First-principles data

| formula | case | theory | remark | segregation energy from the film center, negative if favorable [eV per Nd] |
|---|---|---|---|---|
| substrate-free ZrO2 film 6 cation layers thick, cut parallel to the (001) plane of the monoclinic P21/c crystal | 2×1 cell with bare faces: 2 Nd substituted for Zr, 1 V_O, 54 Å² cell, dopant layer = 2nd cation layer from the surface | PBEsol on r2SCAN+rVV10 geometries | the same calculation in r2SCAN+rVV10 missed its lab check; includes a lasting rearrangement of the host; the doped film is only metastable with the dopants in the middle; includes a rearrangement of a face with the dopants in the middle | -0.558 |